Calculated properties

[r²SCAN] Co1 Ge1 O1 Se1 (space group Pca2₁, orthorhombic): volume = 19 Å³/atom